Formula & System & Theory & Remark & Average high-frequency dielectric constant ε_∞ \\
\hline
tetragonal (P42/nmc) Hf0.5Zr0.5O2 with Ga on 6.25% of the cation sites and compensating vacancies on 1.56% of the O sites & clamped to the polar phase's (111) plane at -3% biaxial strain, in its own lowest orientation, one quasi-random Hf15Zr15Ga2O63 cell & r2SCAN meta-GGA & not checked against measurements; the tetragonal cell is distorted, and is tetragonal only on average & 4.71 \\
tetragonal (P42/nmc) HfO₂ co-doped with Y on 6.25% and Ti on 3.12% of the cation sites, with compensating vacancies on 1.56% of the O sites & stress-free, one quasi-random Hf29Y2TiO63 cell & r2SCAN meta-GGA & not checked against measurements & 4.71 \\
tetragonal (P42/nmc) ZrO2 & clamped to the polar phase's (111) plane at 0% biaxial strain, in its own lowest orientation & r2SCAN meta-GGA & not checked against measurements & 5.07 \\
monoclinic (P21/c) Hf0.75Zr0.25O2 with Sc on 6.25% of the cation sites and compensating vacancies on 1.56% of the O sites & stress-free, one quasi-random Hf23Zr7Sc2O63 cell & HSE06 hybrid DFT & not checked against measurements & 4.28 \\
monoclinic (P21/c) Hf0.5Zr0.5O2 with Yb on 12.5% of the cation sites and compensating vacancies on 3.12% of the O sites & stress-free, one quasi-random Hf14Zr14Yb4O62 cell & HSE06 hybrid DFT & not checked against measurements & 4.24 \\
HfO₂ in the tetragonal P42/nmc structure with Nd replacing 6.25% of the cations, charge-balanced by vacancies on 1.56% of the O sites & stress-free, one quasi-random Hf30Nd2O63 cell & r2SCAN meta-GGA & not checked against measurements; the tetragonal cell is distorted, and is tetragonal only on average & 4.69 \\
niobium-doped tetragonal Hf₀.₅Zr₀.₅O₂ (P42/nmc), 12.5% of cation sites occupied by Nb, with compensating vacancies on 3.12% of cation sites & stress-free, one quasi-random Zr14Hf13Nb4O64 cell & DFT (PBEsol) & not checked against measurements; the tetragonal cell is distorted, and is tetragonal only on average & 5.53 \\
P21/c Hf₀.₅Zr₀.₅O₂ with 6.25% of the cations replaced by Gd and 6.25% by Ta & stress-free, one quasi-random Hf14Zr14Gd2Ta2O64 cell & DFT (PBEsol) & not checked against measurements & 5.16 \\